First-principles data

compound	symmetry	case	method	remark	ZPE-uncorrected E_bind(Ar_i–vacancy) with attraction taken as positive [eV]	interstitial Ar–vacancy binding energy including zero-point energy (positive = attractive) [eV]
TaN	P6̄m2	V_Ta–Ar complex, Ar coordinated by 6 N and 8 Ta	DFT-r2SCAN	not checked against measurements; the small cell strains the interstitial, raising its energy; a lower, broken-up form of the interstitial isn't counted	10.19	10.21